We ran r²SCAN on HSE06 geometries on a F-for-C substitution paired with a vanadium-for-Si substitution in 4H-silicon carbide (4H polytype, charge -1, spin 3/2, on the hexagonal site of Si and the quasi-cubic site of C, about Cs symmetry, nucleus: V with 1 F at 1.97 Å and 3 C at 2.04 to 2.13 Å, part of the defect and with the most spin) (remark: transition-metal guests' couplings missed their lab check; the orbital term is left out, and may be large) and found that its isotropic ⁵¹V hyperfine coupling constant is -4.84 MHz and its b(⁵¹V) (A∥ = a + 2b) is 32.2 MHz.
We ran HSE06 on a vanadium-for-Mg substitution in periclase (magnesium oxide) (charge 0, spin 3/2, about Oh symmetry, nucleus: V with 6 O at 2.14 Å, part of the defect and with the most spin) (remark: transition-metal guests' couplings missed their lab check; the orbital term is left out, and may be large) and found that its isotropic ⁵¹V hyperfine coupling constant is -131 MHz and its b(⁵¹V) (A∥ = a + 2b) is 0.00 MHz.